{"compound": "rock-salt PbSe", "system": "Sb_{Pb} center", "method": "HSE06 + a hydrogenic model with r2SCAN's band mass", "remark": "spin-orbit coupling matters here, and is left out; this method missed its lab check", "transition level ε(0/+) measured from the VBM [eV]": 0.72, "transition level ε(0/+) measured down from the CBM [eV]": 0.00}
{"compound": "beta-Ga₂O₃", "system": "N_{O}–V_{Ga} complex, CN(Ga site) = 4 O at 1.84 Å on average, CN(O site) = 3 Ga at 1.87 Å on average, total moment 0 μ_B in the +2 charge state and 1 μ_B in the +1 charge state", "method": "r2SCAN", "remark": "one charge is never the lowest (negative U); the same atoms are lower as another defect; it has rearranged away from the named sites; this method missed its lab check", "transition level ε(+/2+) measured from the VBM [eV]": 1.69, "transition level ε(+/2+) measured down from the CBM [eV]": 1.34}
{"compound": "tetragonal TiSrO₃", "space_group": "No. 140", "system": "V_{Ti} center, overall spin moment 1 μB when the defect charge is -3, 0 μB when it is -4", "method": "HISS", "remark": "one charge is never the lowest (negative U); depends on the cell's size; the host itself traps this carrier about as well; may include a distortion of the host itself; this method missed its lab check", "transition level ε(4-/3-) measured from the VBM [eV]": 1.01, "transition level ε(4-/3-) measured down from the CBM [eV]": 3.05}
{"compound": "monoclinic HfO₂", "space_group": "No. 14", "system": "Si_{Hf}–V_{O} complex, at the O site with 3 Hf neighbors (average distance 2.08 Å), spin moment 1 μB in the -1 charge state and 0 μB in the -2 charge state", "method": "HSE06", "transition level ε(2-/-) measured from the VBM [eV]": 5.22, "transition level ε(2-/-) measured down from the CBM [eV]": 0.50}
{"compound": "Al₃YN₄", "space_group": "No. 8", "system": "Au_{Al} center, alloy with ordered site occupancy, 2a crystallographic site with 4 adjacent nitrogen atoms, 1.96 Å away on average", "method": "DD-RSH-CAM", "remark": "spin-orbit coupling matters here, and is left out; less sure for a partly filled d or f shell", "transition level ε(-/3+) measured from the VBM [eV]": 1.29, "transition level ε(-/3+) measured down from the CBM [eV]": 2.97, "transition level ε(2-/-) measured from the VBM [eV]": 2.13, "transition level ε(2-/-) measured down from the CBM [eV]": 2.13}
{"compound": "interstitial La atom in low-density a-SiO₂", "system": "mean of per-cell minimum-energy sites", "method": "r2SCAN", "remark": "not checked against measurements; the glass is a bond-switching model", "transition level ε(+/2+) measured from the VBM [eV]": 2.01, "transition level ε(0/+) measured from the VBM [eV]": 4.92}
{"compound": "yttrium aluminum garnet (Al₅Y₃O₁₂)", "system": "Sr_{Al} center, 16a site, CN = 6 (O), d_avg = 1.92 Å", "method": "r2SCAN with HSE06 band edges + a polaron self-interaction correction", "remark": "a charge may not be stable; the host's gap may be too narrow; the carriers probably lie mostly on the host's atoms; this method missed its lab check", "transition level ε(-/0) measured from the VBM [eV]": 1.35, "transition level ε(-/0) measured down from the CBM [eV]": 4.90}
{"compound": "wurtzite BeO", "space_group": "No. 186", "system": "Li_{Be}–V_{Be} complex, global-minimum configuration found for each charge state", "method": "HSE06", "remark": "not checked against measurements", "transition level ε(-/0) measured from the VBM [eV]": 1.59, "pressure coefficient of the (0/-1) charge transition level with respect to the valence band edge [meV/GPa]": 6, "pressure dependence of the (0/-1) level depth below EC, d(EC − ET)/dP [meV/GPa]": 44}
{"compound": "MgO", "system": "Sn_{Mg} center, overall spin moment 0 μB when the defect charge is +2, 1 μB when it is +1", "method": "HISS", "remark": "one charge is never the lowest (negative U); this method missed its lab check", "transition level ε(+/2+) measured from the VBM [eV]": 5.57, "transition level ε(+/2+) measured down from the CBM [eV]": 2.24}
{"compound": "rhombohedral YOF", "space_group": "No. 166", "system": "Ir_{Y} center", "method": "HSE06", "remark": "spin-orbit coupling matters here, and is left out; less sure for a partly filled d or f shell; the carriers may be the host's own; a charge may not be stable; the host's gap may be too narrow", "transition level ε(2+/3+) measured from the VBM [eV]": 0.84, "transition level ε(2+/3+) measured down from the CBM [eV]": 5.80}
{"compound": "α-Al2O3", "space_group": "R-3c", "system": "interstitial Ni, net spin 1 μB at charge -1 and 0 μB at charge -2", "method": "HISS", "remark": "one charge is never the lowest (negative U); this method missed its lab check", "transition level ε(2-/-) measured from the VBM [eV]": 7.51, "transition level ε(2-/-) measured down from the CBM [eV]": 1.93}
{"compound": "CuAu-I ordered GaInAs₂", "system": "Sn_{In}–V_{Ga} complex, ordered alloy, lowest-energy configuration for each charge state", "method": "DD-r2SCAN", "remark": "not checked against measurements", "transition level ε(2-/-) measured from the VBM [eV]": 0.34, "pressure coefficient of the (-1/-2) charge transition level with respect to the valence band edge [meV/GPa]": -8, "pressure dependence of the (-1/-2) level depth below EC, d(EC − ET)/dP [meV/GPa]": 107}
{"compound": "Al₇BN₈", "space_group": "No. 8", "system": "P_{N} center, ordered alloy, lattice site 2a, coordination shell B ×1, Al ×3 at avg. 1.83 Å", "method": "r2SCAN with HSE06 band edges", "remark": "an unsure finite-size correction; the host's gap may be too narrow", "transition level ε(4+/6+) measured from the VBM [eV]": 0.94, "transition level ε(4+/6+) measured down from the CBM [eV]": 4.14, "transition level ε(2+/4+) measured from the VBM [eV]": 1.11, "transition level ε(2+/4+) measured down from the CBM [eV]": 3.97}
{"compound": "cubic La₂O₃", "system": "Wᵢ center", "method": "G0W0 from r2SCAN + r2SCAN relaxation energies", "remark": "a lower state may be missing; spin-orbit coupling matters here, and is left out; less sure for a partly filled d or f shell; r2SCAN misplaces the host's 4f levels; an unsure finite-size correction; the host's gap may be too narrow; not converged with the cell's size; not checked against measurements", "transition level ε(5+/6+) measured from the VBM [eV]": 2.10}
{"compound": "4H-SiC", "space_group": "P63mc", "system": "N on C's site next to interstitial N, on the quasi-cubic site of C, net spin 0 μB at charge +2 and 1 μB at charge +1", "method": "r2SCAN", "remark": "the pair isn't bound at some charges; this method missed its lab check", "transition level ε(+/2+) measured from the VBM [eV]": 0.08, "transition level ε(+/2+) measured down from the CBM [eV]": 2.53}
{"compound": "AlInP₂", "space_group": "No. 115", "system": "Pt_{Al} center", "method": "HSE06", "remark": "spin-orbit coupling matters here, and is left out; less sure for a partly filled d or f shell", "transition level ε(0/+) measured from the VBM [eV]": 0.41, "transition level ε(0/+) measured down from the CBM [eV]": 1.86, "transition level ε(-/0) measured from the VBM [eV]": 0.89, "transition level ε(-/0) measured down from the CBM [eV]": 1.38, "transition level ε(2-/-) measured from the VBM [eV]": 1.81, "transition level ε(2-/-) measured down from the CBM [eV]": 0.46}
{"compound": "Al₂MgO₄ spinel", "system": "Li_{Al} center", "method": "DD-RSH-CAM", "remark": "the host's gap may be too wide", "transition level ε(+/2+) measured from the VBM [eV]": 1.26, "transition level ε(+/2+) measured down from the CBM [eV]": 7.97, "transition level ε(0/+) measured from the VBM [eV]": 2.03, "transition level ε(0/+) measured down from the CBM [eV]": 7.21, "transition level ε(-/0) measured from the VBM [eV]": 3.13, "transition level ε(-/0) measured down from the CBM [eV]": 6.10}
{"compound": "rhombohedral AlLaO₃", "system": "Ti_{Al} center", "method": "HSE06", "remark": "less sure for a partly filled d or f shell; r2SCAN misplaces the host's 4f levels; a charge may not be stable; the host's gap may be too narrow; this method missed its lab check", "transition level ε(-/0) measured from the VBM [eV]": 5.42, "transition level ε(-/0) measured down from the CBM [eV]": 0.06}
{"compound": "ZnTe", "system": "Sc_{Zn} center, overall spin moment 0 μB when the defect charge is +1, 1 μB when it is 0", "method": "HISS", "remark": "this method missed its lab check", "transition level ε(0/+) measured from the VBM [eV]": 1.67, "transition level ε(0/+) measured down from the CBM [eV]": 0.96}
{"compound": "Al₇GaN₈", "space_group": "No. 8", "system": "Ag_{Al} center, alloy with ordered site occupancy, 2a crystallographic site with 4 adjacent nitrogen atoms, 1.90 Å away on average", "method": "G0W0 from r2SCAN + r2SCAN relaxation energies", "remark": "less sure for a partly filled d or f shell; the host's gap may be too narrow; not converged with the cell's size; not checked against measurements", "transition level ε(2-/-) measured from the VBM [eV]": 2.77}
{"compound": "Zn₄SeS₃", "space_group": "No. 215", "system": "C_{Zn} center, alloy with ordered site occupancies", "method": "G0W0 from r2SCAN + r2SCAN relaxation energies", "remark": "a charge may not be stable; the host's gap may be too narrow; not converged with the cell's size; not checked against measurements", "transition level ε(0/+) measured from the VBM [eV]": 1.60, "transition level ε(-/0) measured from the VBM [eV]": 1.88}
{"compound": "added Rh atom in a-SrTiO₃", "system": "mean of per-cell minimum-energy sites", "method": "r2SCAN", "remark": "not checked against measurements; a learned potential made the glass", "transition level ε(2+/3+) measured from the VBM [eV]": 1.25, "transition level ε(+/2+) measured from the VBM [eV]": 1.51, "transition level ε(-/+) measured from the VBM [eV]": 2.73}
{"compound": "Pt substituting for S in free-standing monolayer 1T-SnS₂", "method": "r2SCAN+rVV10 + SOC", "remark": "such values missed their lab check", "transition level ε(0/2+) measured from the VBM [eV]": 0.33, "transition level ε(0/2+) measured down from the CBM [eV]": 1.62, "charge-state transition energy E(+2/0) on the absolute vacuum scale [eV]": -6.78}
{"compound": "added Ni atom in a-AlN", "system": "mean of per-cell minimum-energy sites", "method": "r2SCAN", "remark": "not checked against measurements; a learned potential made the glass; charge or spin leaves the guest in some cells", "transition level ε(-/0) measured from the VBM [eV]": 2.37}